bare Ru(0001), band of the umbrella of CH3 bonded to N (mixed with the antisymmetric deformation of CH3 bonded to Si; 2 modes per cell) at the reacting site after the step SiMe3* → SiMe2* + Me* (earlier: SiMe3(NMe2) dissociates at its bond to NMe2), 1.0 nm² cell by r²SCAN+rVV10 (remark: such values missed their lab check in r2SCAN+rVV10; the product may have lower forms) => harmonic wavenumber (intensity-weighted mean) 1440 cm-1, harmonic wavenumber with D in place of H 1048 cm-1
α-cristobalite SiO2(101) with 4.9 single silanols per nm², band of the Si-O stretch of OH bonded to Si (the lower in wavenumber of 2 such; one mode per cell) at the reacting site before the step O-Hf(C5H5)(NMe2)2* → O-HfH(C5H5)(NMe2)* + MeN=CH2 (earlier: HfCp(NMe2)3 binds at O-H and loses NMe2 as HNMe2), 1.6 nm² cell by r²SCAN+rVV10 (remark: such values missed their lab check in r2SCAN+rVV10) => harmonic wavenumber 907 cm-1, harmonic wavenumber with D in place of H 906 cm-1
bare iridium (111) substrate, band of the C-H stretch of CH3 bonded to N (mixed with the antisymmetric C-H stretch of CH3 bonded to N; the higher in wavenumber of 2 such; 3 modes per cell) at the reacting site after the step Ti(NMe2)4 → Ti(NMe2)3* + NMe2*, slab model with a cell area of 1.0 nm² by r²SCAN+rVV10 (remark: such values missed their lab check in r2SCAN+rVV10; the product may have lower forms) => harmonic wavenumber (intensity-weighted mean) 2994 cm-1, anharmonic wavenumber (Morse estimate) 2859 cm-1, harmonic wavenumber with D in place of H 2199 cm-1
hydroxylated α-Al2O3(0001), with 15.3 bridging OH per nm², band of the O-H stretch of hydrogen-bonded OH bonded to two Al and Ru (the higher in wavenumber of 2 such; one mode per cell) at the reacting site after the step O-H* + Ru(EtCp)2 → O-Ru(EtCp)* + EtCpH, 1.4 nm² cell by DFT-PBEsol (remark: such values missed their lab check in r2SCAN+rVV10; the product may have lower forms) => harmonic wavenumber 3438 cm-1
hydroxyl-covered (0001) facet of hexagonal-phase La<sub>2</sub>O<sub>3</sub> (10.0 OH/nm²), band of the Si-O stretch of O bonded to three La and Si (mixed with the symmetric La-O stretch of O bonded to three La and Si; one mode per cell) at the reacting site after the step O-H* + SiMe3(NMe2) → O-SiMe3* + HNMe2, slab model with a cell area of 1.2 nm² by r²SCAN+rVV10 (remark: such values missed their lab check in r2SCAN+rVV10; one of several forms of this termination; the product may have lower forms) => harmonic wavenumber 952 cm-1, harmonic wavenumber with D in place of H 933 cm-1
β-Si3N4(10-10) with 4.5 NH2 and 4.5 NH per nm², band of the symmetric C-H stretch of CH3 bonded to N (the higher in wavenumber of 2 such; 3 modes per cell) at the reacting site after the step N-H* + Hf(NMe2)4 → N-Hf(NMe2)3* + HNMe2, 1.3 nm² cell by r²SCAN+rVV10 (remark: such values missed their lab check in r2SCAN+rVV10; the product may have lower forms) => harmonic wavenumber (intensity-weighted mean) 2915 cm-1, anharmonic wavenumber (Morse estimate) 2786 cm-1, harmonic wavenumber with D in place of H 2096 cm-1
otherwise H-terminated Si(110), band of the symmetric Ge-Cl stretch of Cl bonded to Ge (mixed with the Ge-Si stretch of Si bonded to Ge and three Si; motion of the slab's own bonds; one mode per cell) at the reacting site after the step GeCl4(g) → GeCl3* + Cl* (at two bonded surface atoms (bare Si and bare Si)), slab model with a cell area of 1.3 nm² by DFT-PBEsol (remark: the product may have lower forms; less sure, as it couples to atoms that were held) => harmonic wavenumber 403 cm-1
bare Mo(110), band of the wag of H bonded to Mo and Si (one mode per cell) at the reacting site before the step Cl* + SiH3* → SiH3Cl (earlier: SiH3Cl dissociates at its bond to Cl), 1.1 nm² cell by r²SCAN+rVV10 (remark: such values missed their lab check in r2SCAN+rVV10) => harmonic wavenumber 352 cm-1, harmonic wavenumber with D in place of H 253 cm-1
wurtzite gallium nitride (P6<sub>3</sub>mc), N interstitial adjacent to a N interstitial (N<sub>i</sub>–N<sub>i</sub>), charge +1, C1 symmetry, local vibrational mode: the highest of 7, shared by the defect's N and N by HSE06 at r²SCAN's lattice => harmonic wavenumber 1317 cm-1
amorphous HfO<sub>2</sub> surface with 6.7 OH groups per nm², band of the O-H stretch of weakly hydrogen-bonded OH bonded to two Hf (one mode per cell) at the reacting site after the step O-H* + SiMe3(NMe2) → O-SiMe3* + HNMe2, slab model with a cell area of 1.2 nm² by r²SCAN+rVV10 (remark: such values missed their lab check in r2SCAN+rVV10; one small patch, and a learned potential made the glass; the product may have lower forms) => harmonic wavenumber 3802 cm-1, harmonic wavenumber with D in place of H 2768 cm-1
amorphous InGaZnO<sub>4</sub> surface with 6.9 OH groups per nm², band of the symmetric Si-Cl stretch of Cl bonded to Si (mixed with the skeletal bend at Si bonded to two Cl, O and Si; Si-Si stretch of Si bonded to three Cl and Si; the 3rd highest in wavenumber of 3 such; one mode per cell) at the reacting site after the step O-H* + Si2Cl6 → O-Si(SiCl3)Cl2* + HCl (SiCl3 = trichlorosilyl), slab model with a cell area of 1.2 nm² by DFT-PBEsol (remark: such values missed their lab check in r2SCAN+rVV10; one small patch, and a learned potential made the glass; the product may have lower forms) => harmonic wavenumber 340 cm-1
H-passivated Ge(111) surface with one H bonded to each top-layer Ge, band of the Ge-H stretch of GeH bonded to three Ge (the lower in wavenumber of 2 such; 2 modes per cell) at the reacting site after the step Ge-H* + SiMe3(NMe2) → Ge-SiMe3* + HNMe2, slab model with a cell area of 1.2 nm² by DFT-PBEsol (remark: the product may have lower forms) => harmonic wavenumber (intensity-weighted mean) 1962 cm-1